Computed values

Compound, Symmetry, Method, Result
MgAu8(0001) surface, P-31m, DFT (r2SCAN), electron work function 4.99 eV
"Si: silicon with 3 O added and 1 Si removed, structure cfc1ac", -, PBEsol, energy difference ΔE with respect to the starting configuration -0.35 eV